Simulation summary

When Y6BiAs2P3 in C2/m, No. 12 is calculated with r²SCAN, the ε1 at 633 nm is 7.8 and the imaginary part of the dielectric constant at a wavelength of 633 nm is 9.9.